Calculated properties

## CsTlCu2Cl4(100) surface (I222, no. 23), 7.4 Å slab
DFT (PBEsol) results
electron affinity: 2.6 eV

## AgNCO (R-3, no. 148), neutral carbon vacancy defect, 24-atom supercell, referenced to the pure elements
vdW-DF-cx results
defect formation energy: 0.3 eV

## MnRuCoGa(110) surface (F-43m, no. 216), 6.1 Å slab
r2SCAN meta-GGA results
surface energy: 2.0 J/m2

## Fe4Pt (I4/m, no. 87)
BEEF-vdW results
density of states within about 0.4 eV of the Fermi level: 0.721 states/eV per atom
spin polarisation near the Fermi level: -48.85 %
largest spin moment on one atom: 2.696 μB

## Zr4TeSSe6 (Pm, no. 6)
r²SCAN+D3(BJ) results
energy of formation: -1.5 eV/atom

## Ta5W (Cmmm, no. 65), neutral tantalum vacancy defect (next to 12 Ta and 2 W), calculated in a cell of 24 atoms
r2SCAN meta-GGA results
remark: doubtful: the result may have an error that comes from the set-up or the analysis
mean outward shift of the defect site's first shell of neighbours: -0.043 Å

## NbFe2 (Fd-3m, no. 227), substitutional molybdenum on the iron site, 1 out of 16
DFT (PBEsol) results
lattice constant a: 6.737 Å
mean distance from the doped site to its 6 nearest neighbours: 2.415 Å
change in volume per atom: 2.197 %

## Pt5PbSi (P4/mmm)
r2SCAN meta-GGA results
density of states within about 0.4 eV of the Fermi level: 0.208 states/eV per atom

## PbCdI4 (C2/m), sheet, 1 layer
rVV10 results
ionization energy: 6.3 eV

## Cd3SSeTe (P63mc), (10-10) surface, 11.3 Å film
mBEEF results
electron affinity: 4.3 eV

## Cr2RhN (P-6m2, no. 187), neutral chromium-on-rhodium antisite, 36-atom supercell, referenced to the pure elements
HSE06 hybrid DFT results
remark: doubtful: it includes the strain energy of another functional's geometry
defect formation energy: 1.8 eV

## CaYTeSe(11-20) surface (R3m, no. 160), 4.2 Å slab
r²SCAN+rVV10 results
density of states within about 0.2 eV of the Fermi level: 0.926 states/eV per atom

## Ti3Pt3Ge2Si (Imm2), (100) surface, 4.2 Å film
HSE06 hybrid DFT results
electron affinity: 3.8 eV

## WCo8(001) surface (I4/mmm, no. 139), 7.0 Å slab
r2SCAN meta-GGA results
density of states within about 0.2 eV of the Fermi level: 0.788 states/eV per atom
spin polarisation near the Fermi level: -54.46 %
largest spin moment on one atom: 1.890 μB

## Ti3Al (P63/mmc), W substituting for Al, 1 in 6
MS1 results
calculated gap between filled and empty levels: 0.000 eV

## In3Al2P4Sb (R3m)
PET-OMAD-S (machine-learned potential) results
lowest optical phonon at the zone centre (negative if imaginary): 37.55 cm⁻¹

## Zn2TaN3(100) surface (Cmc2_1, no. 36), 14.6 Å slab
HSE06 hybrid DFT results
ionization energy: 6.2 eV

## Ca4Sb2S (I-42d, no. 122), neutral sulfur vacancy defect, 28-atom supercell, referenced to the pure elements
MS1 results
remark: doubtful: it includes the strain energy of another functional's geometry
defect formation energy: 4.4 eV

## Sc2Sb(101) surface (P4/nmm, no. 129), 11.0 Å slab
DFT-LDA results
work function: 2.8 eV

## Pd4BiP (Cm, no. 8)
HISS results
remark: doubtful: the cell and its end members may not have kept one structure
energy of mixing from Pd2P and Pd2Bi in the Cmc21 structure: 14.93 meV/atom

## LaMnIn5 (P4/mmm), neutral In vacancy (11-fold site), 28-atom cell
DFT-LDA results
density of states within about 0.4 eV of the Fermi level: 0.571 states/eV per atom
spin polarisation near the Fermi level: -23.16 %
net spin moment of the cell: 13.02 μB
largest spin moment on one atom: 3.805 μB

## MgZr4InC2 (P-6m2, no. 187), neutral magnesium-on-zirconium antisite (site 2 of 2), calculated in a cell of 32 atoms
MVS results
density of states within about 0.4 eV of the Fermi level: 0.458 states/eV per atom

## ScAuAg, slab model of the (110) surface, ≈7 Å thick, Ag → Cd substitution at the outermost Ag sites
HSE06 hybrid DFT results
work function: 4.3 eV

## Zr6MoW3 (Amm2, no. 38)
HSE06 hybrid DFT results
remark: doubtful: it includes the strain energy of another functional's geometry
energy of formation: 0.2 eV/atom

## TaMn2Ga (P4/mmm, no. 123), substitutional vanadium on the tantalum site, 1 out of 8
GAM results
remark: doubtful
density of states within about 0.4 eV of the Fermi level: 0.801 states/eV per atom
spin polarisation near the Fermi level: 8.16 %
net spin moment of the cell: 31.06 μB
largest spin moment on one atom: 2.631 μB

## LiMnSb (P4/nmm, no. 129), neutral hydrogen at an interstitial site, calculated in a cell of 24 atoms
PBEsol+DMFT results
largest lasting moment of a d shell in the paramagnet: 4.736 μB
largest instantaneous moment of a d shell: 4.764 μB

## Nb6C3N (R3, no. 146), neutral carbon vacancy defect (site 2 of 3), calculated in a cell of 40 atoms
DFT (PBEsol) results
density of states within about 0.4 eV of the Fermi level: 0.427 states/eV per atom

## In2Al3P3S3 (Pmm2, no. 25)
r2SCAN meta-GGA results
remark: doubtful
mean electron mass: 0.35 m_e

## MgNiIn (Pnma), (100) surface, 17.0 Å film
r2SCAN meta-GGA results
mean distance to the nearest neighbour: 2.550 Å
distance between the film's outermost nuclei: 15.26 Å
shortest distance between two atoms: 2.466 Å

## Hf5In (P-62m), (10-10) surface, 18.8 Å film
r2SCAN meta-GGA results
work function: 3.2 eV

## Cu12AlGe3 (Im-3m)
PET-OMAD-S (machine-learned potential) results
volume: 12 Å³/atom

## cubic Mg2Ge, substitutional vanadium on the magnesium site, 1 out of 32
PBEsol+DMFT results
largest lasting moment of a d shell in the paramagnet: 3.873 μB
largest instantaneous moment of a d shell: 4.038 μB